Within r²SCAN, Hf4Pd15Au [P4/mmm] is found to have a unscreened plasma energy of free electrons of 3.48 eV, a least unscreened plasma energy over polarisations of 2.34 eV, a lowest plasmon of 9.48 eV, a sunlight absorbed by an opaque piece of 46 %, a daylight through a 10 nm film of 10 % and a width of hyperbolic range of 0.00 eV.

CsCl-type LaTl [Pm-3m] was studied in r²SCAN, where its unscreened plasma energy of free electrons equals 3.57 eV, its lowest plasmon equals 10.60 eV, its plasmonic quality −ε1/ε2 at 633 nm equals 0.38, its sunlight absorbed by an opaque piece equals 38 %, its daylight through a 10 nm film equals 25 % and its mean interband ε2 from 800 to 2500 nm equals 41.

Within r²SCAN, YCuAg [C2/m] is found to have a unscreened plasma energy of free electrons of 4.29 eV, a least unscreened plasma energy over polarisations of 3.43 eV, a lowest plasmon of 10.81 eV, a plasmonic quality −ε1/ε2 at 633 nm of 0.55, a sunlight absorbed by an opaque piece of 38 % and a daylight through a 10 nm film of 36 %.

Within r²SCAN, Hf3SiC [Cmcm] is found to have a unscreened plasma energy of free electrons of 4.08 eV, a least unscreened plasma energy over polarisations of 3.25 eV, a lowest plasmon of 19.19 eV, a sunlight absorbed by an opaque piece of 50 %, a daylight through a 10 nm film of 31 % and a width of hyperbolic range of 0.00 eV.

Within r²SCAN, NbFe4In [F-43m] is found to have a unscreened plasma energy of free electrons of 2.49 eV, a lowest plasmon of 15.75 eV, a sunlight absorbed by an opaque piece of 41 %, a daylight through a 10 nm film of 19 % and a mean interband ε2 from 800 to 2500 nm of 47.

Within r²SCAN, ZrIrIn2 [Cmcm] is found to have a unscreened plasma energy of free electrons of 3.48 eV, a least unscreened plasma energy over polarisations of 2.00 eV, a lowest plasmon of 14.55 eV, a plasmonic quality −ε1/ε2 at 633 nm of 0.09, a sunlight absorbed by an opaque piece of 42 % and a daylight through a 10 nm film of 20 %.

Within r²SCAN, Zr4CuGe [P4/mcc] is found to have a unscreened plasma energy of free electrons of 3.00 eV, a least unscreened plasma energy over polarisations of 2.55 eV, a lowest plasmon of 16.33 eV, a plasmonic quality −ε1/ε2 at 633 nm of 0.11, a sunlight absorbed by an opaque piece of 41 % and a daylight through a 10 nm film of 27 %.

Within r²SCAN, ScNi4Al3 [R-3m] is found to have a unscreened plasma energy of free electrons of 5.14 eV, a least unscreened plasma energy over polarisations of 4.83 eV, a lowest plasmon of 16.41 eV, a plasmonic quality −ε1/ε2 at 633 nm of 0.13, a sunlight absorbed by an opaque piece of 41 % and a daylight through a 10 nm film of 34 %.

Within r²SCAN, Tb3InN [Pm-3m] is found to have a unscreened plasma energy of free electrons of 3.28 eV, a lowest plasmon of 0.73 eV, an interband onset of 1.07 eV, a width of clear window above plasmon of 0.34 eV, a sunlight absorbed by an opaque piece of 51 % and a daylight through a 10 nm film of 20 %.

CrZn12 [I4/mmm] was studied in r²SCAN, where its unscreened plasma energy of free electrons equals 5.56 eV, its least unscreened plasma energy over polarisations equals 5.02 eV, its lowest plasmon equals 12.29 eV, its plasmonic quality −ε1/ε2 at 633 nm equals 0.23, its sunlight absorbed by an opaque piece equals 28 % and its daylight through a 10 nm film equals 10 %.

Within r²SCAN, Y2PdAuGa4 [Amm2] is found to have a unscreened plasma energy of free electrons of 3.54 eV, a least unscreened plasma energy over polarisations of 2.90 eV, a lowest plasmon of 13.97 eV, a sunlight absorbed by an opaque piece of 44 %, a daylight through a 10 nm film of 22 % and a width of hyperbolic range of 0.00 eV.

Within r²SCAN, Ni2Pt [Cmcm] is found to have a unscreened plasma energy of free electrons of 5.60 eV, a least unscreened plasma energy over polarisations of 5.48 eV, a plasmonic quality −ε1/ε2 at 633 nm of 0.60, a sunlight absorbed by an opaque piece of 28 %, a daylight through a 10 nm film of 18 % and a width of hyperbolic range of 0.00 eV.

Zr3RhS [Cmcm] was studied in r²SCAN, where its unscreened plasma energy of free electrons equals 3.16 eV, its least unscreened plasma energy over polarisations equals 2.14 eV, its lowest plasmon equals 17.69 eV, its plasmonic quality −ε1/ε2 at 633 nm equals 0.08, its sunlight absorbed by an opaque piece equals 43 % and its daylight through a 10 nm film equals 25 %.

Within r²SCAN, Ti4InSnN2 [P-6m2] is found to have a unscreened plasma energy of free electrons of 3.71 eV, a least unscreened plasma energy over polarisations of 2.28 eV, a lowest plasmon of 14.61 eV, a sunlight absorbed by an opaque piece of 44 %, a daylight through a 10 nm film of 22 % and a width of hyperbolic range of 0.00 eV.

La2NiPd [P2_1/m] was studied in r²SCAN, where its unscreened plasma energy of free electrons equals 4.37 eV, its least unscreened plasma energy over polarisations equals 3.74 eV, its lowest plasmon equals 11.24 eV, its plasmonic quality −ε1/ε2 at 633 nm equals 0.11, its sunlight absorbed by an opaque piece equals 42 % and its daylight through a 10 nm film equals 25 %.

Within r²SCAN, HfTi3P4 [P3m1] is found to have a unscreened plasma energy of free electrons of 2.81 eV, a least unscreened plasma energy over polarisations of 2.06 eV, a lowest plasmon of 19.78 eV, a plasmonic quality −ε1/ε2 at 633 nm of 0.10, a sunlight absorbed by an opaque piece of 46 % and a daylight through a 10 nm film of 29 %.

Within r²SCAN, V2RhIr3 [Cmmm] is found to have a unscreened plasma energy of free electrons of 4.54 eV, a least unscreened plasma energy over polarisations of 3.93 eV, a lowest plasmon of 12.47 eV, a sunlight absorbed by an opaque piece of 32 %, a daylight through a 10 nm film of 8 % and a width of hyperbolic range of 0.00 eV.

Sr2Pd4SnAs3 [P-4m2] was studied in r²SCAN, where its unscreened plasma energy of free electrons equals 4.32 eV, its least unscreened plasma energy over polarisations equals 3.69 eV, its lowest plasmon equals 13.37 eV, its plasmonic quality −ε1/ε2 at 633 nm equals 0.79, its sunlight absorbed by an opaque piece equals 40 % and its daylight through a 10 nm film equals 52 %.

Within r²SCAN, Ti2Ta3B6 [Cmmm] is found to have a unscreened plasma energy of free electrons of 3.79 eV, a least unscreened plasma energy over polarisations of 3.17 eV, a lowest plasmon of 22.63 eV, a sunlight absorbed by an opaque piece of 45 %, a daylight through a 10 nm film of 26 % and a width of hyperbolic range of 0.00 eV.

Within r²SCAN+rVV10, TaMoSe4 [P-6m2] is found to have a unscreened plasma energy of free electrons of 1.67 eV, a least unscreened plasma energy over polarisations of 0.47 eV, a lowest plasmon of 21.28 eV, an interband onset of 1.10 eV, a sunlight absorbed by an opaque piece of 65 % and a daylight through a 10 nm film of 41 %.

Within r²SCAN, Hf3PdC [Cmcm] is found to have a unscreened plasma energy of free electrons of 2.72 eV, a least unscreened plasma energy over polarisations of 1.83 eV, a lowest plasmon of 15.65 eV, a plasmonic quality −ε1/ε2 at 633 nm of 0.14, a sunlight absorbed by an opaque piece of 44 % and a daylight through a 10 nm film of 30 %.

Within r²SCAN, Zr4RuPd [Cmmm] is found to have a unscreened plasma energy of free electrons of 3.74 eV, a least unscreened plasma energy over polarisations of 3.08 eV, a lowest plasmon of 13.08 eV, a plasmonic quality −ε1/ε2 at 633 nm of 0.06, a sunlight absorbed by an opaque piece of 39 % and a daylight through a 10 nm film of 18 %.

HfZr2Sn4Sb2 [C2] was studied in r²SCAN, where its unscreened plasma energy of free electrons equals 3.87 eV, its least unscreened plasma energy over polarisations equals 3.80 eV, its lowest plasmon equals 15.93 eV, its sunlight absorbed by an opaque piece equals 39 %, its daylight through a 10 nm film equals 14 % and its width of hyperbolic range equals 0.00 eV.

Within r²SCAN, Cu2O2F [I4/mmm] is found to have a unscreened plasma energy of free electrons of 1.90 eV, a lowest plasmon of 0.55 eV, a width of clear window above plasmon of 0.09 eV, a plasmonic quality −ε1/ε2 at 633 nm of 0.54, a sunlight absorbed by an opaque piece of 49 % and a daylight through a 10 nm film of 61 %.